DFT results

According to PBEsol0, trigonal BaCdO$_2$ (P3$_1$21) has a calculated VBM–CBM gap of 3.73 eV.